compound; symmetry; system; functional; result
C₆H₁₆ClIN₂Zn; C2/c; pressure: 3 GPa; rVV10; calculated smallest direct gap 4.323 eV
Nb₃Zr₂W₃; Immm; -; PBEsol; volume 18 Å³ per atom
NiPt₃S₄; Fmmm; -; LDA; calculated band gap 0.0 eV
CoCu₂Al₄; C2/m; +3% biaxial (001) strain at constant perpendicular cell length; HSE06; density of states within about 0.2 eV of the Fermi level 0.337 states/eV per atom